compound & case & theory & remark & result \\
\hline
anatase titania & cobalt-on-titanium substitution (Co$_{Ti}$), in its lowest form at each charge & HSE06 & an unsure charge correction; the supercell may bias an open shell's anisotropy; not checked against measurements & shift of the defect formation energy on +1.5% hydrostatic volume change, q = -2, Fermi level pinned at the valence band maximum -90 meV; strain-induced shift in formation energy under +2% in-plane biaxial strain on (001), q = -2, E$_{F}$ = E$_{VBM}$ -359 meV; formation enthalpy change of the defect in charge state -2 with uniaxial loading along [100] to +1% strain, preferred orientation, Fermi energy at the valence-band edge -67 meV \\
silicon & substitutional silver atom (Ag$_{Si}$), in its lowest form at each charge & HSE06 & - & shift of the defect formation energy on +1.5% hydrostatic volume change, q = -2, Fermi level pinned at the valence band maximum -42 meV \\